DFT results

[HSE06 with spin–orbit coupling] Al0.625Ga0.375N/AlN, strained to GaN (0001) (remark: this method failed a lab check: barrier for holes): hole barrier from the first layer into the second = 0.152 eV
[HSE06 with spin–orbit coupling] Al0.3125Ga0.6875N/In0.0625Al0.9375N, strained to GaN (0001) (remark: this method failed a lab check: barrier for holes): hole barrier from the first layer into the second = 0.308 eV
[HSE06 with spin–orbit coupling] Zn0.75Mg0.25S0.3125Te0.6875/In0.375Ga0.625As, strained to InP (110): hole barrier from the first layer into the second = -0.448 eV, calculated first layer's gap = 1.985 eV, calculated second layer's gap = 0.575 eV
[a dielectric-dependent hybrid with spin–orbit coupling] KNbO3/LaSc0.5Y0.5O3, strained to LaScO3 (001): hole barrier from the first layer into the second = 0.337 eV, calculated first layer's gap = 2.785 eV, calculated second layer's gap = 6.657 eV
[a dielectric-dependent hybrid with spin–orbit coupling] LaAl0.5Ga0.5O3/SrZr0.25Ti0.75O3 on LaAl0.5Ga0.5O3(001): hole barrier from the first layer into the second = 0.028 eV, calculated first layer's gap = 6.206 eV, calculated second layer's gap = 3.881 eV
[HSE06 with spin–orbit coupling] In0.125Al0.875N/AlN, strained to In0.125Al0.875N (0001) (remark: this method failed a lab check: barrier for holes): hole barrier from the first layer into the second = 0.071 eV
[a dielectric-dependent hybrid with spin–orbit coupling] La0.5Y0.5InO3/LaSc0.5In0.5O3 on LaSc0.5In0.5O3(001): hole barrier from the first layer into the second = 0.023 eV, calculated first layer's gap = 4.731 eV, calculated second layer's gap = 6.361 eV
[a dielectric-dependent hybrid with spin–orbit coupling] β-Ga2O3/β-Al1.25Ga0.75O3 on β-Al1.25Ga0.75O3(010) (remark: this method failed a lab check: barrier for holes): hole barrier from the first layer into the second = 0.065 eV
[HSE06 with spin–orbit coupling] In0.125Al0.875N/Al0.5Ga0.5N, strained to GaN (0001) (remark: this method failed a lab check: barrier for holes): hole barrier from the first layer into the second = -0.161 eV
[a dielectric-dependent hybrid with spin–orbit coupling] β-Al0.75In0.25GaO3/β-Al1.25In0.25Ga0.5O3 on β-Ga2O3(001) (remark: this method failed a lab check: barrier for holes): hole barrier from the first layer into the second = 0.224 eV
[a dielectric-dependent hybrid with spin–orbit coupling] β-Al0.5Ga1.5O3/β-Al0.75In0.25GaO3, strained to β-Al0.75In0.25GaO3 (−201) (remark: this method failed a lab check: barrier for holes): hole barrier from the first layer into the second = -0.072 eV
[a dielectric-dependent hybrid with spin–orbit coupling] BaSn0.75Ge0.25O3/Sr0.5Ca0.5HfO3 on KTaO3(001): hole barrier from the first layer into the second = 0.005 eV, calculated first layer's gap = 2.971 eV, calculated second layer's gap = 6.439 eV
[HSE06 with spin–orbit coupling] InSb/Cd0.25Mg0.75Te, strained to InSb (110): hole barrier from the first layer into the second = 1.301 eV, calculated first layer's gap = 0.077 eV, calculated second layer's gap = 2.403 eV
[HSE06 with spin–orbit coupling] GaP0.25Sb0.75/CdS0.875Se0.125 on ZnS0.375Te0.625(110): hole barrier from the first layer into the second = 1.865 eV, calculated first layer's gap = 0.813 eV, calculated second layer's gap = 1.960 eV
[a dielectric-dependent hybrid with spin–orbit coupling] β-Al1.5In0.25Ga0.25O3/β-Al0.75Ga1.25O3 on β-Al1.5In0.25Ga0.25O3(010) (remark: this method failed a lab check: barrier for holes): hole barrier from the first layer into the second = -0.215 eV
[a dielectric-dependent hybrid with spin–orbit coupling] BaSnO3/SrHfO3, strained to SrZr0.75Ge0.25O3 (001): hole barrier from the first layer into the second = -0.151 eV, calculated first layer's gap = 3.567 eV, calculated second layer's gap = 6.366 eV